DFT results

Compound, Space group, Case, Functional, Result
barium strontium oxide BaSr₂O₃, P3̄m1, -, DFT (PBEsol), average electron effective mass 0.52 m₀
titanium niobium aluminum carbide TiNb₃Al₂C₂, P3m1, "biaxial ε_∥ = -1.2%, (0001) plane", DFT (PBEsol), average DOS within approximately ±0.2 eV of the Fermi level 0.352 states/eV per atom; mean in-plane stress σ_∥ (positive = tensile) -4.369 GPa